Simulation summary

In2Ge2Ga2Te3Se3 (space group Amm2); HSE06; calculated band gap: 0.00 eV